YAgBi2S5 (space group Cmc21) by r2SCAN+rVV10 and r2SCAN -> elastic stiffness C44 20.0 GPa, elastic stiffness C55 3.8 GPa, elastic stiffness C66 9.0 GPa
monoclinic Ga2AlAsTe3 (space group No. 8) by r2SCAN+rVV10 and r2SCAN -> elastic stiffness C46 6.0 GPa
rhombohedral Mg2ScTaO6 (space group No. 146) by r2SCAN -> elastic stiffness C11 314 GPa, elastic stiffness C12 127 GPa, elastic stiffness C13 102 GPa, elastic stiffness C33 282 GPa, elastic stiffness C44 94.6 GPa, elastic stiffness C14 8.0 GPa
La5InSe8 (space group I-4) by r2SCAN+rVV10 and r2SCAN -> elastic stiffness C11 115 GPa, elastic stiffness C12 31.7 GPa, elastic stiffness C13 35.9 GPa, elastic stiffness C33 125 GPa, elastic stiffness C44 27.3 GPa, elastic stiffness C66 19.9 GPa
orthorhombic BaSrMgAsP (space group No. 36) by r2SCAN+rVV10 and r2SCAN -> elastic stiffness C11 94.6 GPa, elastic stiffness C12 30.6 GPa, elastic stiffness C13 26.1 GPa, elastic stiffness C22 77.1 GPa, elastic stiffness C23 29.5 GPa, elastic stiffness C33 58.7 GPa
orthorhombic TiP2S6 (space group No. 43) by r2SCAN+rVV10 and r2SCAN -> elastic stiffness C11 17.7 GPa, elastic stiffness C12 9.3 GPa, elastic stiffness C13 3.2 GPa, elastic stiffness C22 23.4 GPa, elastic stiffness C23 15.6 GPa, elastic stiffness C33 57.4 GPa
tetragonal Zr3GeO8 (space group No. 121) by r2SCAN -> elastic stiffness C11 395 GPa, elastic stiffness C12 196 GPa, elastic stiffness C13 119 GPa, elastic stiffness C33 341 GPa, elastic stiffness C44 28.3 GPa, elastic stiffness C66 99.7 GPa
monoclinic Ca2VO3(AsO4) (space group No. 8) by r2SCAN -> elastic stiffness C46 17.1 GPa
monoclinic Mg3Si4O10(O2) (space group No. 9) by r2SCAN+rVV10 and r2SCAN -> elastic stiffness C46 -4.1 GPa
NaGe3P3 (space group Pmc21) by r2SCAN -> elastic stiffness C44 11.1 GPa, elastic stiffness C55 32.5 GPa, elastic stiffness C66 13.2 GPa
monoclinic C12H24Br2CaN6O7 (space group No. 5) by r2SCAN+rVV10 and r2SCAN -> elastic stiffness C11 36.0 GPa, elastic stiffness C12 13.8 GPa, elastic stiffness C13 14.0 GPa, elastic stiffness C22 20.4 GPa, elastic stiffness C23 15.5 GPa, elastic stiffness C33 24.0 GPa
tetragonal Ba4BiPO (space group No. 107) by r2SCAN+rVV10 and r2SCAN -> elastic stiffness C11 64.1 GPa, elastic stiffness C12 29.9 GPa, elastic stiffness C13 22.6 GPa, elastic stiffness C33 66.6 GPa, elastic stiffness C44 16.8 GPa, elastic stiffness C66 24.2 GPa
tetragonal CuAl3P2Se2 (space group No. 115) by r2SCAN -> elastic stiffness C11 147 GPa, elastic stiffness C12 36.5 GPa, elastic stiffness C13 62.8 GPa, elastic stiffness C33 113 GPa, elastic stiffness C44 49.5 GPa, elastic stiffness C66 26.3 GPa
SrCo(AsO4)(OH) (space group P212121) by r2SCAN+U and HSE06 -> elastic stiffness C11 151 GPa, elastic stiffness C12 60.7 GPa, elastic stiffness C13 59.6 GPa, elastic stiffness C22 126 GPa, elastic stiffness C23 50.2 GPa, elastic stiffness C33 195 GPa
monoclinic EuSnF7 (space group No. 4) by r2SCAN and HSE06 -> elastic stiffness C44 26.1 GPa, elastic stiffness C55 24.4 GPa, elastic stiffness C66 75.2 GPa, elastic stiffness C15 12.3 GPa, elastic stiffness C25 16.3 GPa, elastic stiffness C35 -5.2 GPa
tetragonal ordered CdSn0.5Ge0.5P2 (space group No. 82) by r2SCAN -> elastic stiffness C11 102 GPa, elastic stiffness C12 52.1 GPa, elastic stiffness C13 55.3 GPa, elastic stiffness C33 95.4 GPa, elastic stiffness C44 47.0 GPa, elastic stiffness C66 45.2 GPa
hexagonal potassium hexafluorogermanate (space group No. 186) by r2SCAN -> elastic stiffness C11 51.7 GPa, elastic stiffness C12 19.5 GPa, elastic stiffness C13 17.6 GPa, elastic stiffness C33 45.9 GPa, elastic stiffness C44 14.2 GPa
monoclinic LaMgFeSnO6 (space group No. 7) by r2SCAN+U and HSE06 -> elastic stiffness C44 76.5 GPa, elastic stiffness C55 84.6 GPa, elastic stiffness C66 72.6 GPa, elastic stiffness C15 1.6 GPa, elastic stiffness C25 2.7 GPa, elastic stiffness C35 -6.5 GPa
orthorhombic La3AlTe6 (space group No. 36) by r2SCAN+rVV10 and r2SCAN -> elastic stiffness C44 13.3 GPa, elastic stiffness C55 16.5 GPa, elastic stiffness C66 17.8 GPa
monoclinic ordered Sn0.75Ge0.25S (space group No. 6) by r2SCAN+rVV10 and r2SCAN -> elastic stiffness C44 26.5 GPa, elastic stiffness C55 24.7 GPa, elastic stiffness C66 38.3 GPa, elastic stiffness C15 -0.8 GPa, elastic stiffness C25 1.5 GPa, elastic stiffness C35 0.7 GPa
monoclinic Gd11Y5O24 (space group No. 5) by r2SCAN and HSE06 -> elastic stiffness C11 229 GPa, elastic stiffness C12 110 GPa, elastic stiffness C13 92.1 GPa, elastic stiffness C22 210 GPa, elastic stiffness C23 110 GPa, elastic stiffness C33 229 GPa
SrCaCr2O8 (space group I-4m2) by r2SCAN -> elastic stiffness C11 136 GPa, elastic stiffness C12 19.2 GPa, elastic stiffness C13 42.6 GPa, elastic stiffness C33 185 GPa, elastic stiffness C44 29.5 GPa, elastic stiffness C66 3.8 GPa
stillwellite-type lanthanum borogermanate (space group No. 144) by r2SCAN -> elastic stiffness C11 217 GPa, elastic stiffness C12 91.6 GPa, elastic stiffness C13 103 GPa, elastic stiffness C33 268 GPa, elastic stiffness C44 64.1 GPa, elastic stiffness C14 -5.8 GPa
Sr2SnSeS3 (space group Ama2) by r2SCAN+rVV10 and r2SCAN -> elastic stiffness C11 53.0 GPa, elastic stiffness C12 24.1 GPa, elastic stiffness C13 32.3 GPa, elastic stiffness C22 47.0 GPa, elastic stiffness C23 12.6 GPa, elastic stiffness C33 76.8 GPa
orthorhombic barium monoferrite (space group No. 36) by r2SCAN+U and HSE06 -> elastic stiffness C44 33.1 GPa, elastic stiffness C55 30.4 GPa, elastic stiffness C66 32.4 GPa
tetragonal ordered BeSn0.5Si0.5As2 (space group No. 82) by r2SCAN -> elastic stiffness C16 0.5 GPa